Q: What does r²SCAN give for the (100) surface plane of Pd2YZn4 in #136 (3.7 Å thick film)?
A: The computed band gap is 0.00 eV.

Q: What does GGA-PBEsol give for PdRh2Ti in #123?
A: The computed band gap is 0.00 eV.

Q: What does TASK give for the (110) surface plane of Ta5W3 in #123 (11.4 Å thick film)?
A: The computed band gap is 0.00 eV.

Q: What does GGA-PBEsol give for the (101) surface plane of Al4Co2Cu in #139 (11.0 Å thick film)?
A: The computed band gap is 0.00 eV.

Q: What does HSE06 give for the (11-20) surface of SrGa2Si2 in P-3m1 (6.3 Å film)?
A: The computed band gap is 0.00 eV.

Q: What does HSE06 give for a (010)-oriented slab of CuPdSr3 (ca. 8 Å thick, in the ordered crystal's own setting, outermost Sr sites occupied by Ba)?
A: The computed band gap is 0.00 eV.

Task: estimate the HSE06 result for the (101) surface plane of In4Sc4Y5 in #87 (4.4 Å thick film).
Answer: computed band gap 0.00 eV

Q: What does LDA give for a 2D sheet of Hf4Se10Zr in #12 (layer number N = 1)?
A: The computed band gap is 0.40 eV.

Q: What does GGA-PBEsol give for the (001) surface plane of SrZn in #62 (6.2 Å thick film)?
A: The computed band gap is 0.00 eV.

Q: What does HSEsol give for the (100) surface of NbMo in P4/nmm (4.5 Å film)?
A: The computed band gap is 0.00 eV.

Q: What does MN15 give for AgCuHfRb2Te4 in #21?
A: The computed band gap is 3.21 eV.

Q: What does rev-vdW-DF2 give for LaPdSn in #189?
A: The computed band gap is 0.00 eV.

Task: estimate the r²SCAN result for As6Co6MnTi2 in #148.
Answer: computed band gap 0.00 eV

Task: estimate the HSE06 result for the (100) surface plane of BiO2Tb2 in #139 (5.8 Å thick film).
Answer: computed band gap 0.00 eV

Q: What does r²SCAN give for Br3Cs4Cu in #65?
A: The computed band gap is 2.63 eV.

Task: estimate the LC-ωPBE result for HfZrMn2Rh2Ge2 in P-4m2.
Answer: computed band gap 4.88 eV

Q: What does HSE06 give for a (100)-oriented slab of Fe10Si (ca. 10 Å thick, outermost iron exchanged for ruthenium)?
A: The computed band gap is 0.00 eV.

Task: estimate the GGA-PBEsol result for a (110)-oriented slab of CuPt3 (thickness ≈ 10 Å, indexed as {100} in the underlying cubic cell).
Answer: computed band gap 0.00 eV

Task: estimate the HSE06 result for the (10-10) surface plane of HgLaPd in #189 (20.0 Å thick film).
Answer: computed band gap 0.00 eV

Task: estimate the MS0 result for the (11-20) surface plane of AgBaSi in #194 (6.6 Å thick film).
Answer: computed band gap 0.00 eV

Task: estimate the HSE12s result for the (11-20) surface of TiTaW in P3m1 (9.0 Å film).
Answer: computed band gap 0.00 eV

Task: estimate the HSE06 result for the (010) surface plane of Pb3S2Te in #15 (19.5 Å thick film).
Answer: computed band gap 0.78 eV

Task: estimate the HSE06 result for Br6CsMn2Rb in #187 (remark: not the ground state).
Answer: computed band gap 3.83 eV

Q: What does PBEsol+DMFT give for the (110) surface plane of Al2FeRu in #225 (8.3 Å thick film)?
A: The computed band gap is 0.00 eV.